Calculated properties

With B3PW91, we obtain for tetragonal B₅N₂P₂As (space group I4̄m2, No. 119) (at 5 GPa) a calculated band-gap energy of 1.5 eV.
With HSE12, we obtain for orthorhombic Ag₅Si (space group Amm2, No. 38) a calculated band-gap energy of 0.0 eV.